{"formula": "reaction Ru(tmm)(CO)3* → Ru(tmm)(CO)2* + CO* on Ru(0001)", "case": "tmm: trimethylenemethane", "xc": "rev-vdW-DF2", "remark": "the saddle is mainly another motion than the bond's breaking", "Ru-C distance in the transition state (breaking bond) [Å]": 2.22, "magnitude of the transition state's imaginary frequency (rigid slab) [cm-1]": 83, "net Bader charge on the adsorbate in the transition state [e]": -0.94, "zero-point correction to the forward barrier [eV]": 0.03}